Calculated properties

Calculations on the neutral Au vacancy (next to 10 Au and 2 Ca) in CaAu7 (No. 225) (32-atom host supercell) with HISS yield a mean density of states in a window of roughly ±0.4 eV centred on EF of 0.273 states/eV per atom. Calculations on Cu3SbS4 (No. 215) with WC yield a mean density of states in a window of roughly ±0.4 eV centred on EF of 0.353 states/eV per atom. With HSE06 hybrid DFT, we obtain for Ga replacing Co in WMoRu5Co (No. 38) (substitution level 1/4) a mean density of states in a window of roughly ±0.4 eV centred on EF of 0.518 states/eV per atom. With r2SCAN+D3(BJ), we obtain for the neutral S vacancy (site 7 of 8) in WTiMo2S8 (No. 156) (36-atom host supercell) a mean density of states in a window of roughly ±0.4 eV centred on EF of 0.187 states/eV per atom. With HSE06 hybrid DFT, we obtain for Au replacing Ni (10-fold site) in CoNi3GeSi3 (No. 25) (substitution level 1/12) a mean density of states in a window of roughly ±0.4 eV centred on EF of 0.129 states/eV per atom. Calculations on YPt5AlGa (No. 42) with SOGGA11 yield a mean density of states in a window of roughly ±0.4 eV centred on EF of 0.239 states/eV per atom. Calculations on a neutral native Ca interstitial in CaMgCu2P2 (No. 164) (24-atom host supercell) with DFT (PBEsol) yield a mean density of states in a window of roughly ±0.4 eV centred on EF of 0.254 states/eV per atom. With HSE06 hybrid DFT, we obtain for the neutral La vacancy (site 2 of 2) in La6P5S (No. 12) (36-atom host supercell) a mean density of states in a window of roughly ±0.4 eV centred on EF of 0.080 states/eV per atom. Calculations on the neutral Al vacancy in Fe5GaAl2 (No. 139) (32-atom host supercell) with HSE12s yield a mean density of states in a window of roughly ±0.4 eV centred on EF of 0.279 states/eV per atom, a spin polarization around the Fermi energy of -24.60 %, a net spin magnetization integrated over the cell of 54.01 μ_B and a largest on-site spin moment of 3.156 μ_B. Calculations on Ba replacing La in LaScGa2 (No. 123) (substitution level 1/8) with HSEsol yield a mean density of states in a window of roughly ±0.4 eV centred on EF of 0.477 states/eV per atom. Calculations on a neutral native Bi interstitial in Ge2BiGaTe5 (No. 160) (36-atom host supercell) with vdW-DF-cx yield a mean density of states in a window of roughly ±0.4 eV centred on EF of 0.330 states/eV per atom. With HSE06 hybrid DFT, we obtain for Ge5SeS5 (P1) a mean density of states in a window of roughly ±0.4 eV centred on EF of 0.278 states/eV per atom. Calculations on Cu replacing Co in NbRhCo4 (No. 216) (substitution level 1/16) with HSE06 hybrid DFT (remark: doubtful: the cells may be in different spin or electronic states, so their differences needn't come from the stated change) yield a mean density of states in a window of roughly ±0.4 eV centred on EF of 0.344 states/eV per atom, a spin polarization around the Fermi energy of -33.35 %, a net spin magnetization integrated over the cell of 29.59 μ_B and a largest on-site spin moment of 2.187 μ_B. With DFT (PBEsol), we obtain for CrPd12Bi3 (No. 123) a mean density of states in a window of roughly ±0.4 eV centred on EF of 0.675 states/eV per atom, a spin polarization around the Fermi energy of 32.17 % and a largest on-site spin moment of 3.227 μ_B. With MS0, we obtain for the neutral Ga vacancy in AgGa2Al5 (No. 12) (32-atom host supercell) a mean density of states in a window of roughly ±0.4 eV centred on EF of 0.360 states/eV per atom. Calculations on the neutral Hf vacancy in HfTi2AlN (No. 63) (30-atom host supercell) with r2SCAN+SOC yield a mean density of states in a window of roughly ±0.4 eV centred on EF of 0.605 states/eV per atom.